Calculated properties

formula	space group	case	method	remark	result
NbZn2Al	P4/mmm	-	HISS+SOC	-	N(E) within ~0.2 eV of E_F 0.173 states/eV per atom; average Fermi velocity 8.876 10⁵ m/s
Cs2PuCl6	P-3m1	(11-20) biaxial strain, ε_∥ = +2.4%, ε_⊥ = 0	DFT-r2SCAN	doubtful	lowest Γ-point phonon frequency excluding acoustic modes (imaginary reported as negative) -193.9 cm⁻¹
InCu3	P-6m2	-	vdW-DF-C09	-	heat of formation 0.27 eV/atom
Ag4Al	Immm	using the Mg4Al cell parameters	DFT-r2SCAN	without LO-TO splitting	highest phonon wavenumber at q = 0 (without LO–TO splitting) 76 cm⁻¹
HfPdCuSi2	I-4m2	-	DFT-r2SCAN	-	ρ_ph(300 K) in the ab plane 16.81 μΩ cm; c-axis ρ_e-ph at room temperature 15.59 μΩ cm; electron-phonon coupling strength λ 0.275; mean free path l_e of conduction electrons at room temperature 10.49 nm
ordered Ba2Sb0.5As0.5	P4/mmm	-	DFT-HSE06	-	calculated E_gap 0.00 eV
Ba3Ti2O7	Fmm2	-1.5% strain applied along the [010] axis	RS-DDH+SOC	-	calculated E_gap 4.36 eV
LiRh2In	Fm-3m	-	vdW-DF-cx	-	N(E) within ~0.2 eV of E_F 0.823 states/eV per atom; average Fermi velocity 4.581 10⁵ m/s
orthorhombic Bi2SiO5	Cmc21	applied [001]–[010] shear of +1.2%	DFT-r2SCAN	-	calculated E_gap 3.31 eV
La2PdSi3	Pmm2	(001)-plane biaxial strain: +3%	TASK	-	N(E) within ~0.2 eV of E_F 0.310 states/eV per atom
ordered Si0.3Ge0.7	R3m	-	DFT-r2SCAN	-	lowest Γ-point phonon frequency excluding acoustic modes (imaginary reported as negative) 52.27 cm⁻¹
PH2F3	Cmcm	at 1.5 GPa	PBEsol+D3	-	mean atomic volume 9.7 Å³/atom
Rb2PbSb2	Ibam	-	DFT-PBEsol	doubtful: the gap is so narrow that the bands may be inverted	electron effective mass m* 1.06 m₀
PdNiF6	R-3	-	r²SCAN+rVV10	-	calculated E_gap 1.44 eV
Y3ZnAl3Si2	P-62m	-	PET-OMat-S (machine-learned potential)	-	elastic modulus C44 68.56 GPa; Poisson's ratio (Hill) 0.269; v_L (polycrystal) 5.766 km s⁻¹; S-wave velocity of the polycrystalline material 3.242 km s⁻¹; Debye temperature from elastic constants 397.9 K
Ti2ZnAl3	P63/mmc	-	DFT-HSE06	without LO-TO splitting	highest phonon wavenumber at q = 0 (without LO–TO splitting) 536 cm⁻¹
NaLi2Sb	R3m	-	DFT-HSE06	-	mean atomic volume 25.0 Å³/atom
KCuC2	P42/mmc	-	optB88-vdW	-	calculated E_gap 1.94 eV
ZnPbSn2P3Sb	P1	(100)-plane biaxial strain: +1%	SOGGA11-X	-	calculated smallest direct gap 2.556 eV
SrY3Zn2	P4/mmm	-	PET-OMAD-S (machine-learned potential)	-	mean atomic volume 27.5 Å³/atom
TiNbP2	R3m	-	DFT-PBEsol	-	lowest Γ-point phonon frequency excluding acoustic modes (imaginary reported as negative) 213.3 cm⁻¹; ρ_ph(300 K) in the ab plane 35.09 μΩ cm; c-axis ρ_e-ph at room temperature 27.39 μΩ cm; electron-phonon coupling strength λ 0.478; mean free path l_e of conduction electrons at room temperature 4.306 nm
Ta3NbC2	Pm	-	DFT (LDA)	-	N(E) within ~0.2 eV of E_F 0.275 states/eV per atom
LiCuZnSnS2Se2	P1	-	mBJ	-	hole eff. mass (directional harmonic avg.) 0.851 m₀
LiSb3O4Cl2	Amm2	-	DFT-PBEsol	-	hole eff. mass (directional harmonic avg.) 0.834 m₀; G_VRH 27.06 GPa; E_Hill 69.84 GPa; Poisson's ratio (Hill) 0.291; v_L (polycrystal) 4.194 km s⁻¹